Au3Ag (Pmm2) was studied in EAM (force field), where its mean atomic volume equals 17 Å^3/atom.

h-BN (P6₃/mmc, no. 194) ((0001)-plane biaxial strain: -4.5%) was studied in LDA (remark: doubtful), where its harmonic average of the effective mass of holes over crystal directions equals 0.858 m₀.

orthorhombic Sn₄Co₂PdNi (Amm2, no. 38) was studied in PET-OMat-S (machine-learned potential), where its Hill-averaged shear modulus GH equals 24.63 GPa, its Hill-averaged Young's modulus equals 68.04 GPa, its Poisson's ratio (Hill) equals 0.381, its longitudinal wave velocity of the polycrystalline aggregate equals 3.781 km s⁻¹, its S-wave velocity of the polycrystalline material equals 1.656 km s⁻¹ and its elastic Debye temperature θD equals 214.4 K.

Within HSE06+BSE, triclinic C₆H₁₁NO₂ (P1̄, no. 2) (under uniaxial strain of +1.5% in the [010] direction) is found to have a real part of the complex refractive index at 589 nm with excitonic effects of 1.690.

Within HSE06, Ba2Ca2Sb2Se (I4/mmm) is found to have a calculated min. direct gap of 1.140 eV and a harmonic average of the effective mass of holes over crystal directions of 0.451 m₀.

Within LDA, a two-dimensional structure of Mo₂S₂SeTe (+1.6% in-plane biaxial strain) (remark: doubtful) is found to have a harmonic average of the effective mass of holes over crystal directions of 1.547 m₀.

Within PBEsol, orthorhombic Mn₅Co₆Ge (Immm, no. 71) (under uniaxial strain of +2% in the [001] direction) is found to have a maximum first-shell Co–neighbour separation r_max of 2.482 Å and a mean transverse strain ε_trans of -0.498 %.

NaInBi (P1) was studied in optB88-vdW (remark: doubtful: it includes the strain energy of another functional's geometry), where its E_form equals -0.2 eV per atom.

Within SevenNet-0 (machine-learned potential), Na2PbGe2Te4 (C2/m) is found to have a bulk modulus B0 of 24 GPa.

CdAsP (C2) was studied in PET-OMat-S (machine-learned potential), where its lowest optical-branch frequency at the BZ center (negative for an imaginary mode) equals 50.29 cm^-1.

Hf2ZrSe4Te2 (Cm) (at 8 GPa) was studied in LDA, where its mean density of states in a window of roughly ±0.2 eV centred on EF equals 0.247 states/eV per atom.

Within PET-OMat-S (machine-learned potential), monoclinic ScY₂AlGaN₅ (Cm, no. 8) is found to have a bulk modulus B0 of 123 GPa.